| crystal | symmetry | case | method | remark | result | lab value |
|---|---|---|---|---|---|---|
| La₃YAl₄O₁₂ | Im3̄m | - | GGA-PBE | - | orientationally averaged electronic relative permittivity εr,∞ 4.757 | - |
| chalcopyrite AgGaS₂(110) surface | - | 10.2 Å film | PBE+D3(BJ) | - | calculated minimum direct band gap 1.623 eV | bulk AgGaS2 (I-42d): band gap 2.7 eV (300 K, thermal gap) |
| La3PTe2 | I4/mmm | (110) surface, 12.7 Å film | r²SCAN | - | vacuum work function 2.7 eV | - |
| ZrMo₂ | I4₁/amd | V_Zr[0], under -0.8% of biaxial strain in the (001) plane, 24-atom cell, Mo-rich | GGA-PBEsol | - | formation energy 5.2 eV | - |
| rutile HfO₂ | - | Hᵢ[0], 24-atom cell | AM05 | - | calculated largest energy gap near the Fermi level 4.159 eV; calculated highest occupied to lowest unoccupied eigenvalue gap 0.000 eV | undoped HfO2 (phase not stated): band gap 5.65 eV (indirect) |
| skutterudite CoP₃ | - | - | GGA-PBE | doubtful | DOS within ~0.4 eV of EF 0.048 states/eV per atom | - |
| HfZr₅N₆ | C2/m | - | r²SCAN | - | unit cell dimension a 16.83 Å; unit-cell parameter b 3.231 Å; lattice parameter c 5.606 Å; interaxial angle β in the conventional cell 109.5 deg | - |
| TaMoSe4 | P-6m2 | neutral Ta vacancy, 24-atom cell | PBE+D3(BJ) | - | avg. 1NN radial relaxation around the defect (+ outward, − inward) -0.006 Å; largest atomic shift in the host crystal 0.096 Å | - |
| B1 ZrN(001) surface | - | 11.4 Å film | GGA-PBE | doubtful: it includes the strain energy of another functional's geometry | E_surf 1.3 J m-2 | - |
| In₂GaAl₂P₅(010) surface | Cm | 6.0 Å film | r²SCAN | doubtful: it includes the strain energy of another functional's geometry | E_surf 0.9 J m-2 | - |
| SnSi3O8 | P2/m | - | GGA-PBE | - | cell volume per atom 9 Å^3/atom | - |
| NbWGe₂Si₂(010) surface | Amm2 | 9.4 Å film | GGA-PBE | - | average nearest-neighbour interatomic distance 2.614 Å; film thickness measured between the outermost atomic centers 7.552 Å; minimum interatomic distance 2.543 Å | - |